Simulation summary

PBEsol on rescaled r2SCAN geometries run on cubic Al in Fm-3m, cleavage fracture along a (111) sheet of H_i defects, hydrogen sheet concentration 1.61/nm², equivalent to 1 in every 9 primitive planar cells, neutral supercell, split at an interlayer distance of 2.30 Å finished: segregation energy per H atom from the bulk to the relaxed fracture surface (negative for an embrittler) = -0.48 eV, relative change in relaxed work of separation with respect to the pure crystal = -6.4 %